Calculated properties

Compound  Case  Functional  Remark  Result
β-Si3N4(0001) with 6.0 NH2 and 6.0 NH per nm²  C atom (in C6H18HfN3; bonded to 3 H and N; one of 6 alike) of the adsorbed product of the step N-H* + HfCp(NMe2)3 → N-Hf(NMe2)3* + CpH, coverage 0.67 per nm²  HSE06 ΔSCF on r2SCAN+rVV10 geometries  its lab check passed, but had no case like this; the product may have lower forms  C 1s XPS binding energy referred to the vacuum level of the surface before adsorption and calibrated to a single measured peak 289.23 eV
Rh(111) (clean surface)  C atom (bonded to 3 H and Al, and to Rh of the surface) of intact adsorbed AlMeCl2, areal coverage of 1.01 per square nanometer  RPBE ΔSCF on r2SCAN+rVV10 geometries  its lab check passed, but had no case like this  C 1s XPS peak position on a Fermi-referenced binding-energy scale calibrated with one measured line 283.60 eV